Computed values

HSE06 predicts that Rb2MoBr2F4 (I4/mmm) has a computed E_gap of 2.60 eV.
r2SCAN+rVV10 gives PSe2 (C2/m) a computed E_gap of 0.54 eV.
r²SCAN predicts that Sr3Mg2Au4 (C2/m) has a computed E_gap of 0.00 eV.
HSE06 predicts that Rb2LiSb (Cmcm) has a computed E_gap of 1.38 eV.